Calculated properties

When an O atom (bonded to 1 Ga and 2 Zn; 3.18 Å from the defect) at an O vacancy (charge +2; the missing O was bonded to 3 Ga; nearest metals Ga at 2.3 Å, Ga at 2.3 Å, Ga at 2.9 Å, Ga at 3.0 Å and Zn at 3.3 Å) in amorphous Ga-Zn oxide (Ga:Zn = 5:1) is calculated with r2SCAN (remark: such values missed their lab check; a learned potential made the glass; includes a lasting rearrangement of the glass; the sign means little, as η is near 1), the quadrupole coupling C_Q of ¹⁷O is 5.24 MHz and the field-gradient asymmetry η is 0.94. We ran r2SCAN + T-matrix and Boltzmann transport on Ir substituting for Al (IrAl) in wurtzite aluminum nitride (charge state -1, 3 unpaired electrons, free-carrier scattering neglected, directionally averaged) (remark: this method missed its lab check on dopants that give free carriers; the defect's scattering is probably a little low; leaves out scattering by the defect's spin or reorientation) and found that its threshold defect concentration (lowering the lattice thermal conductivity at 300 K by 10%) is 1.9e+18 cm⁻³ and its threshold defect concentration (lowering the lattice thermal conductivity at 300 K by 50%) is 4e+19 cm⁻³. We ran HISS on interstitial O in HfO2 (Pca21) (net spin 1 μB at charge -1 and 0 μB at charge -2) (remark: one charge is never the lowest (negative U); such values missed their lab check) and found that its relaxation energy (charge -1, from the geometry of charge -2) is 1.66 eV, its Huang Rhys factor (charge -1, from the geometry of charge -2) is 49, its effective phonon energy (charge -1, along the -1/-2 configuration coordinate) is 30 meV, its relaxation energy (charge -2, from the geometry of charge -1) is 2.02 eV, its Huang Rhys factor (charge -2, from the geometry of charge -1) is 55 and its effective phonon energy (charge -2, along the -1/-2 configuration coordinate) is 34 meV. When the reaction Al(C2H5)(EtCp)* → Al(C2H5)* + (EtCp)* on Al/Ru-terminated RuAl(110) is calculated with optB88-vdW//rev-vdW-DF2 (remark: the same calculation in rev-vdW-DF2 missed its lab check; an adsorbate's ring lies on the surface, and has nearly left its metal), the activation barrier from the adsorbed reactant is 0.25 eV. We ran r2SCAN+rVV10//rev-vdW-DF2 on *(CH3)2NNH2 → *CH3N(CH2)NH2 + *H on PF3*-precovered Ir(111), 2.9 PF3* nm⁻² (slab area 1.03 × 10⁻¹⁴ cm² per cell) (remark: the same calculation in rev-vdW-DF2 missed its lab check on clean surfaces' barriers; any barrier to entering the layer is left out) and found that its energy of the transition state relative to the gas-phase reactant is -1.36 eV. When a Ga atom (bonded to 4 O; 3.52 Å from the defect) at an O vacancy (charge +2; the missing O was bonded to 2 Ga and 1 Zn; nearest metals Zn at 2.5 Å, Ga at 2.9 Å, Ga at 2.9 Å, Zn at 2.9 Å and Ga at 3.1 Å) in a-GaZnO (Ga:Zn = 1:1) is calculated with LAK on r2SCAN geometries (remark: such values missed their lab check; a learned potential made the glass; includes a lasting rearrangement of the glass), the quadrupole coupling C_Q of ⁷¹Ga is 23.7 MHz. We ran RPBE on rescaled r2SCAN geometries on interstitial H paired with F sitting off-centre in the Mo vacancy in molybdenum (Im-3m) (pair at 2.13 Å in a cell of 108 lattice sites, no bridging host atoms, 5 Mo in the first shell of F, 3 in that of H) (remark: not checked against measurements; may include binding to the vacancy beside F; the interaction reaches far, so further shells and periodic images may matter) and found that its binding energy (positive if they attract) is 0.848 eV. When B solute at the Σ5 (210)[001] STGB in bcc W (substitutional (W replaced), solute loading 1.11 atoms per nm²) is calculated with PBEsol + SOC + Landauer transport (remark: the same calculation in r2SCAN missed its lab check on pure metals' clean boundaries; the solute changed the boundary's structure; the functionals differ widely on the added resistance; may not be converged), the specific resistance added to the clean boundary's is -0.17 fΩ m², the specific resistance is 1.42 fΩ m², the mean electron reflection probability is 52.9 % and the Landauer conductance per area is 0.3732 ×10¹⁵ S/m². We ran rev-vdW-DF2 on *CH3OH → *CH3O + *H on PF3*-precovered Ru(0001), 2.9 PF3* nm⁻² (slab area 1.02 × 10⁻¹⁴ cm² per cell) and found that its O-H distance in the transition state (breaking bond) is 1.44 Å, its magnitude of the transition state's imaginary frequency (rigid slab) is 1135 cm-1, its net Bader charge on the adsorbate in the transition state is -0.33 e and its zero-point correction to the forward barrier is -0.24 eV. We ran transition-state theory with Eckart tunneling on ωB97M-V//ωB97X-D3(BJ) on the protolytic elimination of HCl from Ta(CH3O)3Cl2 + CH3OH to form Ta(CH3O)4Cl in the gas phase (remark: this method missed its lab check on rates; overstated, as the saddle lies below the reactants) and found that its log10 of the reaction probability per collision (100 °C, high-pressure limit) is -4.7, its log10 of the reaction probability per collision (200 °C, high-pressure limit) is -4.8, its log10 of the reaction probability per collision (300 °C, high-pressure limit) is -4.9 and its log10 of the reaction probability per collision (400 °C, high-pressure limit) is -5.0. We ran r2SCAN on an isolated [2-1-10] nanowire with a diameter of 1.07 nm, made of tantalum disilicide (P6222) (30-atom Ta10Si20 repeat unit) (remark: not checked against measurements; partly reconstructed from the ideal cut; magnetic here, unlike the bulk, perhaps spuriously) and found that its excess energy over the bulk crystal (0 K) is 0.815 eV/atom and its excess energy per nominal surface area (0 K) is 2.43 J/m². We ran HSE06 on r2SCAN geometries on a Zn atom (bonded to 4 O; 3.56 Å from the defect) at an O vacancy (charge 0; the missing O was bonded to 2 Ga and 1 Zn; nearest metals Ga at 1.2 Å, Ga at 1.5 Å, Zn at 2.7 Å, Ga at 3.5 Å and Zn at 3.6 Å) in a-GaZnO (Ga:Zn = 2:1) (remark: such values missed their lab check; a learned potential made the glass; includes a lasting rearrangement of the glass; the sign means little, as η is near 1) and found that its quadrupole coupling C_Q of ⁶⁷Zn is 10.8 MHz. When the removal of one surface atom as GeO(g) on Cl-capped Ge(111) (Cl:Ge = 1:1 in the top layer) carrying 7.2 adsorbed O per nm² (periodic surface cell, 1.25 nm² in area) is calculated with r2SCAN+rVV10 (remark: not checked against measurements; a rebuilt layer, which a real surface needn't reach; an upper bound), the removal energy (at the easiest site found, with any ligands taken from the surface) is 3.97 eV. We ran PBEsol ΔSCF on r2SCAN+rVV10 geometries on a Cl atom (in Cl3W; bonded to W) of reacted WCl5 (split into Cl3W (on Si) and 2 × Cl (on Si)) on p(2×2) asymmetric-dimer reconstruction of clean Si(100) (surface coverage 0.85 nm⁻²) (remark: its lab check passed, but had no case like this; other products may be lower; less sure, as electrons probably drifted into a level that the hole pulls down) and found that its core-level Cl 2p3/2 binding energy (from the vacuum level of the adsorbate-free surface, calibrated to one measured line) is 203.84 eV. We ran r2SCAN+rVV10 on rev-vdW-DF2 geometries on an ordered monolayer of the amine C12H27N (R-NH2 → RNH2*, R = dodecyl) on uncoated rutile-phase TiO2(110) (2-molecule cell, 3.49 molecules/nm²) (remark: this kind of calculation missed its lab check; sensitive to the slab's thickness; such changes were mostly too negative) and found that its change in work function on coating (the step in the vacuum level, with no band bending) is -2.17 eV. We ran harmonic transition-state theory on r2SCAN+rVV10//rev-vdW-DF2 on the Langmuir–Hinshelwood step MoF6* + H* → MoF5* + HF* on H-precovered (14.8 H per nm²), Si-terminated Mo3Si(110) (slab area 1.35 × 10⁻¹⁴ cm² per cell) (remark: the same calculation in rev-vdW-DF2 missed its lab check on clean surfaces' barriers; the layer rearranges into a higher form than its reference, and a lower one may exist; may be too fast, as any rise to the separated fragments isn't counted) and found that its log10 of the forward rate constant in s⁻¹ (200 °C, per site at unit coverages) is -8.2, its log10 of the forward rate constant in s⁻¹ (300 °C, per site at unit coverages) is -4.5 and its log10 of the forward rate constant in s⁻¹ (400 °C, per site at unit coverages) is -1.9. We ran ωB97M-V/SMD//B3LYP-D4 on the aqueous cleavage of the Si-N bond of Si(NH2)(OH)2-NH2 (a cluster model of silicon nitride) by HF with H3PO4 (3 further explicit waters, etchant at 1 mol/L, its parts already together, associative path) (remark: this method missed its lab check; ωB97M-V's Si-N barriers are far below those from measured etch rates) and found that its gas-phase electronic part of the Gibbs energy barrier at 25 °C is 114.3 kJ/mol, its continuum solvation part of the Gibbs energy barrier at 25 °C is -33.1 kJ/mol, its zero-point part of the Gibbs energy barrier at 25 °C is -12.9 kJ/mol, its thermal enthalpy part of the Gibbs energy barrier at 25 °C is 3.0 kJ/mol and its entropic (-TΔS) part of the Gibbs energy barrier at 25 °C is -8.5 kJ/mol. We ran r2SCAN on HSE06 geometries on the Ti–P complex (TiSi–PSi) in β-silicon nitride (charge -2, spin 1/2, about C1 symmetry, nucleus: P with 3 N at 1.66 to 1.77 Å, part of the defect, 3.25 Å from the atom with the most spin) (remark: the isotropic part lacks core polarization) and found that its isotropic ³¹P hyperfine coupling a is 70.8 MHz and its axial ³¹P hyperfine coupling b (A∥ = a + 2b) is 8.81 MHz. When the recoil ejection of F from the surface of initially bare Al(100), then modified (added F: 9.4 per nm²) (kick along the outward normal to the F atom, which has 1 F-Al bond to the surface and is outermost, 1.27 nm² cell at 0 K, one trajectory after a recoil of 8.417 eV) is calculated with r2SCAN molecular dynamics, the rise of the F (at 6.05 fs) is 0.54 Å, the rise of the F (at 13.16 fs) is 1.06 Å, the rise of the F (at 20.34 fs) is 1.50 Å, the rise of the F (at 31.04 fs) is 2.02 Å and the rise of the F (at 44.13 fs) is 2.53 Å. We ran r2SCAN on HSE06 geometries on the H–Hf complex (H_i–Hf_Y) in cubic yttrium oxide (Ia-3) (charge +1, spin 1/2, on the Y site with 6 O at a mean 2.28 Å, about C1 symmetry, nucleus: O with 4 Y at 2.26 to 2.33 Å and 1 H at 2.48 Å, 2.48 Å from the atom with the most spin) (remark: this charge is never the stable one) and found that its quadrupole coupling eQVzz/h of ¹⁷O is -1.17 MHz and its net spin on the atom (in its Voronoi cell) is 0.058 electrons. We ran HSE06 ΔSCF on r2SCAN geometries on an O atom (neighbours In at 2.04 Å (which has 5 O), In at 2.06 Å (6 O), In at 2.10 Å (5 O); 2.69 Å from the defect) at an O vacancy (charge 0; the missing O was bonded to 3 In and 1 Ga; nearest metals In at 1.7 Å, Ga at 1.8 Å, In at 2.2 Å, In at 2.6 Å and Ga at 3.0 Å) in a-InGaO (In:Ga = 1:1) (remark: not checked against measurements; a learned potential made the glass) and found that its core-level O 1s binding-energy shift (relative to its element's mean in the defect-free film) is -0.64 eV. We ran r2SCAN-D4/SMD//B3LYP-D4 on aqueous acid attack by H3O⁺ on cluster-modeled SiO2 (Si(OSiH3)2F-OSiH3) with hydrolytic Si-O bond rupture (with 3 extra explicit water molecules and 1 M etchant, via an associative route) (remark: this method missed its lab check; in ωB97M-V/SMD it lies below a neighboring minimum, so is no barrier from that side; probably too high, as the hydronium must stay beside the bond) and found that its Gibbs energy of the third transition state relative to the separated reactants (Si-O breaks, 25 °C) is 77.8 kJ/mol. We ran optB88-vdW//rev-vdW-DF2 on an adlayer of atomic Cu on Al/Cu-terminated η2-CuAl(001) (axes b < c < a) (1.23 nm² cell) (remark: not checked against measurements; lies above a mixture of thinner and denser layers in rev-vdW-DF2) and found that its mean formation energy per adsorbate (2.4 per nm², against Cu(s)) is 0.10 eV, its mean formation energy per adsorbate (4.1 per nm², against Cu(s)) is 0.07 eV, its mean formation energy per adsorbate (10.6 per nm², against Cu(s)) is 0.07 eV, its mean formation energy per adsorbate (12.2 per nm², against Cu(s)) is 0.08 eV, its mean formation energy per adsorbate (14.6 per nm², against Cu(s)) is 0.09 eV and its mean formation energy per adsorbate (16.2 per nm², against Cu(s)) is 0.10 eV. When a Ga atom (with a share of the trapped electrons; neighbours O at 1.84, 1.90 and 2.03 Å; nearest metal Zn at 2.56 Å; 1.59 Å from the defect) at an O vacancy (charge 0; the missing O was bonded to 2 In, 1 Ga and 1 Zn; nearest metals Ga at 1.6 Å, In at 1.9 Å, Zn at 2.3 Å, In at 2.7 Å and Ga at 3.0 Å) in amorphous In-Ga-Zn oxide (In:Ga:Zn = 1:1:2) is calculated with HSE06 on r2SCAN geometries (remark: such values missed their lab check; a learned potential made the glass; includes a lasting rearrangement of the glass), the quadrupole coupling C_Q of ⁷¹Ga is 23.6 MHz and the field-gradient asymmetry η is 0.65. We ran PBEsol on Ti-doped polar orthorhombic HfO2 (Pca2₁) with Ti on 12.5% of cation sites (lattice-matched to the polar phase's (111) plane under 0% biaxial strain, own minimum-energy orientation, cation disorder from a single Hf28Ti4O64 SQS) (remark: not checked against measurements) and found that its energy relative to the polar Pca21 film is 0.0 meV per formula unit. When a Ga atom (bonded to 4 O; to 5 O without the defect; 2.04 Å from the defect) at an O vacancy (charge +2; the missing O was bonded to 2 In, 1 Ga and 1 Zn; nearest metals Ga at 2.0 Å, In at 2.1 Å, Zn at 2.2 Å, In at 2.2 Å and In at 3.4 Å) in amorphous In-Ga-Zn-O (In:Ga:Zn = 3:2:1) is calculated with LAK on r2SCAN geometries (remark: such values missed their lab check; a learned potential made the glass; the sign means little, as η is near 1), the quadrupole coupling C_Q of ⁷¹Ga is -24.7 MHz. When indium oxide (Ia-3) (bixbyite, sheared along [100] on (011) planes, other stresses held at zero) is calculated with r2SCAN (remark: this method missed its lab check; earlier instabilities weren't tested), the ideal shear strength (first peak of the true stress) is 13.1 GPa. We ran DD-r2SCAN on an O vacancy defect (VO) in cubic scandium oxide (Ia-3) (spin magnetic moments of 1 and 0 μB in charge states +1 and 0, respectively) and found that its transition level above valence band (+1/0) is 4.81 eV and its transition level below conduction band (+1/0) is 1.90 eV. We ran rev-vdW-DF2 on the surface reaction Al(C2H5)3(ads) → Al(C2H5)2(ads) + C2H5(ads) on Al/Ir-terminated IrAl(110) with preadsorbed Ir at a coverage of 15.6 nm⁻² (slab area 1.02 × 10⁻¹⁴ cm² per cell) (remark: this method missed its lab check on clean surfaces' barriers; a bond is so stretched that an adsorbate may be little more than its pieces; an adsorbed state may be short-lived; it may split as it lands; no saddle, as the path falls straight to the products) and found that its energy of the proposed path's top above the adsorbed reactant is 0.05 eV. We ran LAK on r2SCAN geometries on an In atom (bonded to 5 O and 1 H; to 6 O without the defect; 2.31 Å from the defect) at an O vacancy holding one H (charge +1; as H on metal; the missing O was bonded to 3 In and 1 Ga; nearest metals Ga at 1.9 Å, In at 2.1 Å, In at 2.3 Å, In at 2.7 Å and In at 3.6 Å) in a-InGaO (In:Ga = 1:2) (remark: such values missed their lab check, which had only other elements; a learned potential made the glass) and found that its quadrupole coupling C_Q of ¹¹⁵In is 321 MHz. When K substituting for Dy (KDy) in C-type dysprosium oxide (site 8a, first coordination shell 6 × O, average site–O distance 2.28 Å) is calculated with HSE06, the distance from the K atom to its nearest neighbour, O (charge 0) is 2.51 Å, the displacement of the K atom from the lattice site (charge 0) is 0.07 Å, the distance from the K atom to its nearest neighbour, O (charge -1) is 2.54 Å, the displacement of the K atom from the lattice site (charge -1) is 0.02 Å, the distance from the K atom to its nearest neighbour, O (charge -2) is 2.55 Å and the displacement of the K atom from the lattice site (charge -2) is 0.00 Å. We ran a mean-field microkinetic model on RPBE//rev-vdW-DF2 (worse than guessing on published processes) on thermal ALD of MoSi2 on Si-terminated hexagonal MoSi2(10-11) from MoH2Cp2, then SiH3CH3 (doses: 10 Pa for 2 s then 100 Pa for 10 s, with 5 s purges) (remark: this model missed its lab check; growth from the precursor alone may be false; the model has no sink for the precursor's carbon, so any that stays limits growth; saturation is unsure, as dense layers rebuild the surface; no growth of MoSi2; that may be false, as this functional puts deposition too far uphill) and found that its net Mo growth per cycle (100 °C) is 0.00 atoms/nm², its net Si growth per cycle (100 °C) is 0.00 atoms/nm², its net Mo growth per cycle (200 °C) is 0.00 atoms/nm², its net Si growth per cycle (200 °C) is 0.00 atoms/nm², its net Mo growth per cycle (300 °C) is 0.00 atoms/nm² and its net Si growth per cycle (300 °C) is 0.00 atoms/nm².